Computed values

## Al2Sc (Fd-3m, #227), one extra Sc atom, occupying an Al site after displacing its Al atom
PBEsol + dilute-defect thermodynamics results
remark: not checked against measurements
effective E_f of the defect in stoichiometric material at low T: 4.35 eV